Calculated properties

At the r2SCAN+rVV10 level, YH2Cl (R-3m) shows a shortest Y–H distance of 2.14 Å and a shortest Y–Cl distance of 2.77 Å.
According to r²SCAN, the (021) surface of Nb$_{5}$B$_{6}$ (Cmmm) (terminated by half a layer of Nb over Nb, Nb and B) has a specific surface energy of 4.00 J/m².
According to r²SCAN, an isolated Sb solute atom in L12 FeNi$_{3}$ (remark: it replaces Fe) has an enthalpy of solution at saturation of 0.60 eV and a solute relaxation volume of 7.7 Å³ per solute atom.
At the r²SCAN level, the (110) surface of alpha-praseodymium metaborate (terminated by O over O and B) shows a vertical relaxation of surface oxygen (negative towards the centre of the slab) of -0.02 Å.
According to r²SCAN, the (100) surface of orthorhombic strontium hafnate (Pnma) (terminated by 2 O over SrO, from the bulk band edges) has an IP of 6.59 eV.
Measurements on PbZrO3 (Pbam) find a density of 8.3 g/cm³. At the r²SCAN level, PbZrO3 (Pnma) shows an E above hull of 46 meV atom⁻¹, an atomisation energy per atom of 6.10 eV atom⁻¹, a ρ$_{calc}$ of 8.15 g/cc and a ΔE$_{f}$ with SOC of -2.633 eV atom⁻¹.
At the r²SCAN level, the (110) surface of NbRhPt$_{4}$ (Cmmm) (terminated by half a layer of Rh over Pt) shows a specific surface energy of 2.42 J/m².
According to r²SCAN, the (10-12) surface of BiRuSbO6 (P-31c) (ending in 2 O over 2 O and RuSb, from the bulk band edges) has an EA of 5.05 eV.
At the r2SCAN on a learned potential's paths level, migration of the copper vacancy in Dy$_{2}$CuGe$_{4}$O$_{12}$ (P$\bar{1}$) (ion charge: 2, path: the easiest) shows a migration barrier of 1.82 eV.
At the r2SCAN+rVV10 level, an isolated Cu solute atom in Ag$_{2}$HgSnSe$_{4}$ (Pmn2$_{1}$) (remark: it replaces Ag) shows an enthalpy of solution at saturation of 0.09 eV and a solute relaxation volume of -13.4 Å³ per solute atom.
According to r2SCAN+rVV10 with HSE06 band edges, C on As's site in Sr4SbAsO (I4mm) has an E(+/2+) - E$_{VBM}$ of 0.02 eV, an E$_{CBM}$ - E(+/2+) of 1.72 eV, an E(0/+) - E$_{VBM}$ of 0.42 eV, an E$_{CBM}$ - E(0/+) of 1.32 eV, an E(-/0) - E$_{VBM}$ of 0.94 eV and an E$_{CBM}$ - E(-/0) of 0.80 eV.
According to r2SCAN with HSE06 band edges, fluorine replacing oxygen in alpha-zinc metaphosphate (8f position, fractional coordinates 0.15, 0.26, 0.19, synthesis conditions most favouring the defect) has an energy of formation for net charge +1 with the electron chemical potential at the VBM of -2.94 eV, an energy of formation for net charge 0 with the electron chemical potential at the VBM of 2.40 eV and an energy of formation for net charge -1 with the electron chemical potential at the VBM of 6.75 eV.
At the r2SCAN with HSE06 band edges level, a gallium monovacancy in AgZn$_{3}$GaS$_{5}$ (P1) (Wyckoff position 1a at (0.01, 0.19, 0.6), chemical potentials most favourable to the defect) (remark: further charges may be stable) shows a defect formation enthalpy with the Fermi energy at midgap of 1.94 eV.
According to r2SCAN with HSE06 band edges, Ba on Y's site in cubic Y2O3 (Ia-3) (site 8a at 0 0 0) (remark: further charges may be stable) has a zero-phonon line (ZPL) for electron capture at q = 0 of 4.51 eV, a Franck-Condon shift d$_{FC}$ for capture of an electron by a center of charge 0 of 1.18 eV, a mean phonon energy of the q → q − 1 electron-capture transition with q = 0 of 52 meV, a HR factor S, lower limit (e⁻ capture, charge state 0) of 22.8, a classical energy barrier to non-radiative electron capture by the defect in charge state 0 of 2.36 eV and a luminescence band maximum for radiative capture of an electron by the defect with charge 0 of 3.33 eV.
At the r²SCAN level, an isolated Cu solute atom in SrMg$_{4}$Sn$_{2}$ (P4$_{2}$/mnm) (remark: it replaces Mg; with a chemical potential of 0.0 eV for the replaced atom) shows a solution energy E$_{sol}$ (elemental solute reference) of 0.66 eV.
According to DD-RSH-CAM, a bismuth self-interstitial in Y$_{3}$BiO$_{7}$ (P$\bar{1}$) has an E(+/3+) - E$_{VBM}$ of 2.27 eV and an E$_{CBM}$ - E(+/3+) of 1.93 eV.